Computed values

| Formula | Case | Functional | Remark | Adsorption energy relative to half a free dimethylaluminum chloride molecule, [AlMe2Cl]2 [eV] |
|---|---|---|---|---|
| AlMe2Cl adsorbed on Si(100)-(2×1), with one Cl on each dimer atom | coverage 0.85 per nm², intact | ωB97M-V//r²SCAN+rVV10 | not checked against measurements; at best metastable, as a reacted form is lower in r2SCAN+rVV10 | 0.25 |